Simulation summary

We ran a mean-field microkinetic model on optB88-vdW//rev-vdW-DF2 (worse than guessing on published processes) on thermal ALD of W on W(110) from WCl6, then CH3CH(CH3)OH (doses: 10 Pa for 2 s then 100 Pa for 10 s, with 5 s purges) (remark: this model missed its lab check; no growth of W, with solid WCl3 favoured; that may be false, as this functional puts deposition too far uphill) and found that its net growth per cycle (GPC) of W at 200 °C is 0.00 atoms/nm² and its net growth per cycle (GPC) of W at 300 °C is 0.00 atoms/nm².